| Formula | Symmetry | Case | Functional | Remark | Result |
|---|---|---|---|---|---|
| Ag2PbO2 | C2/c, no. 15 | (010) biaxial strain, ε_∥ = +2.4%, ε_⊥ = 0 | SCAN+rVV10 | - | calculated minimum vertical band gap 1.884 eV |
| ScHf2NbO8 | I-4, no. 82 | - | PBEsol | - | elastic Debye temperature θ_D 355.8 K |
| Ba2YAsO6 | Fm-3m | on the lattice of Ba2ScAsO6 | DD-RSH-CAM | - | calculated band gap E_g 7.5 eV |
| Mg3PtSi3Ge2 | P-62m, no. 189 | same cell size and shape as Mg3PtGa3Ge2 | r2SCAN+rVV10 | - | DOS near E_F (about ±0.2 eV) 0.290 states/eV per atom |
| Nb3Pt4 | I4/mmm | - | HISS | - | calculated band gap E_g 0.0 eV |
| HfAl5 | Cmmm, no. 65 | - | LAK | - | calculated band gap E_g 0.0 eV |
| Sn2SeTe | Pmm2 | - | PBEsol | without LO-TO splitting | highest phonon wavenumber at q = 0 (without LO–TO splitting) 96 cm-1 |
| Rb2CrBr4 | I4/mmm, no. 139 | same cell size and shape as Rb2CrCl4 | r²SCAN | - | mean nearest-neighbor separation 2.715 Å; mean first-shell distance ⟨R⟩ for the Br site 2.537 Å |
| Na2LiTlI4 | Cmmm, no. 65 | biaxially strained by -1% in the (010) plane | r²SCAN | - | lattice constant a 9.249 Å; b lattice parameter 13.13 Å; unit-cell parameter c 4.497 Å; volumetric mass density 4.653 g/cm^3; mean nearest-neighbor separation 3.150 Å; minimum first-shell coordination distance d_min of Tl 3.432 Å |
| ZrCo4Cu | F-43m, no. 216 | - | r²SCAN | doubtful | formation energy per atom -0.1 eV atom⁻¹ |
| BaSe3 | C2/m | - | PET-OMat-S (machine-learned potential) | - | G_H 16.23 GPa; polycrystalline Young's modulus (Hill) 42.31 GPa; isotropic Poisson ratio (VRH) 0.304; isotropic aggregate V_P 3.352 km s⁻¹; isotropic aggregate V_S 1.780 km s⁻¹; elastic Debye temperature θ_D 189.9 K |
| PtNi4 | I4/m | -1.5% uniaxial strain along [110] | PBEsol | without LO-TO splitting | highest phonon wavenumber at q = 0 (without LO–TO splitting) 269 cm-1 |
| YScV2O8 | I-4, no. 82 | biaxially strained by -1.5% in the (001) plane | LDA | - | volume per atom 10 Å³/atom |
| In4Co | I4/m, no. 87 | same cell size and shape as Mg4Co | PBEsol | - | DOS near E_F (about ±0.2 eV) 0.679 states/eV per atom |
| RuRh4Ga5 | P4/mmm, no. 123 | same cell size and shape as RuRh4Al5 | r²SCAN | - | calculated band gap E_g 0.0 eV |
| WSTe | P-3m1, no. 164 | biaxially strained by +0.8% in the (0001) plane | HSE06+D3(BJ) | - | calculated minimum vertical band gap 1.835 eV |